{"formula": "zincblende zinc sulphide", "sg": "F-43m, no. 216", "case": "H at an interstitial site, charge -1, C2v symmetry, local vibrational mode: the highest of 3", "xc": "r²SCAN", "Δω_harm (H→D at the defect) [1/cm]": -370.5, "harmonic H/D frequency ratio with the defect's H replaced by D": 1.406}
{"formula": "c-indium(III) oxide", "case": "O–W defect pair (O_i–W_In), charge +3, C1 symmetry, local vibrational mode: the only one found about its light atoms, mainly a stretch of O-O", "xc": "r²SCAN", "remark": "its lab check passed, but had no case like this", "harmonic ¹⁶O → ¹⁸O isotope shift for the defect O atom [1/cm]": -24.5, "change in harmonic vibrational wavenumber when one ¹⁶O located 1.46 Å from the defect's oxygen is replaced by ¹⁸O [1/cm]": -25.3}